Calculated properties

Crystal	Symmetry	System	Functional	Remark	Calculated band gap [eV]	expt.
CdGeSb2Te5	P3m1, No. 156	(0001) in-plane biaxial strain of -2.25%, no out-of-plane cell relaxation	rev-vdW-DF2	-	0.00	-
TiCoCu2	P4mm	+1% biaxial strain in the (001) plane	r²SCAN	-	0.00	-
tetragonal NaNbO3	P4/mbm	+2% biaxial strain in the (110) plane	revPBE	-	1.57	unstrained NaNbO3 (Pbcm): band gap = 3.4 eV (approximate typical value)
ZnSnO2	P4mm	at 2 GPa	LDA	-	1.08	-
Zn2CdMgO4	P3m1, No. 156	-	LDA	-	0.51	-
Bi2Mg2Ca	P-3m1, No. 164	-	WC	-	0.57	-
MgBa2Br6	P-3m1, No. 164	-	r2SCANh	-	3.92	-
NbHfSe4	P2/m, No. 10	-	GGA-PBE	-	0.00	-
Na2MoO4	Fd-3m	+1% biaxial strain in the (001) plane	HSE06@PBE	-	6.31	unstrained Na2MoO4 (Fd-3m): optical gap = 4.57 eV (absorption edge from [F(R)hv]^2 plot, UV-Vis diffuse reflectance)
NiPtCo2Fe2	Amm2, No. 38	-	GGA-PBEsol	-	0.00	-
Nb2VRe	P2/m	+1% uniaxial strain along [010]	GGA-PBE	-	0.00	-
Ge2SbInS5	P3m1, No. 156	-	r2SCAN+rVV10+SOC	doubtful: the gap is so narrow that the bands may be crossed or inverted	0.03	-
SnNiCe	P63/mmc, No. 194	under 1.5 GPa pressure	GGA-PBE	-	0.00	-
In2NSb	R-3m, No. 166	-	GGA-PBE	-	0.00	-
tetragonal YOCl	P4/nmm, No. 129	ε_biax = -1.5% in the (001) plane	HSE06@PBE	-	6.47	-
AlGaCu2Se4	I-4, No. 82	-	WC	-	0.49	CuAl0.5Ga0.5Se2 (alloy): band gap = 2.21 eV (single crystal, 10 K, from A exciton series, wavelength-modulated reflectivity)
GaInAsP	Pmm2, No. 25	-	HSE	-	0.88	-
PbSrAsI	Pmm2, No. 25	under 2 GPa pressure	HSE	-	0.65	-
GaN	P63/mmc, No. 194	-	rev-vdW-DF2	-	1.32	GaN (P63mc): band gap = 3.44 eV (direct)
AlInN2	P3m1, No. 156	ε_biax = -3% in the (0001) plane	HSE	-	0.92	Al0.5In0.5N (alloy, wurtzite, P63mc): optical gap = 2.56 eV (film, sputtered on sapphire, degenerate n-type 10^20-10^21 cm-3, Burstein-Moss shifted)
IrScSi3	I4mm, No. 107	uniaxial strain ∥ [110]: +1.5%	r2SCAN+rVV10	-	0.00	-
Nb4AsP3	Cm, No. 8	(100) in-plane biaxial strain of +1.6%, no out-of-plane cell relaxation	GGA-PBE	-	0.00	-
TeSe5	C2	C2 order with 33% unlike pairs	RPBE+D3	-	0.23	-
Ta2W2Si3Ge	Pmm2, No. 25	-	LDA	-	0.00	-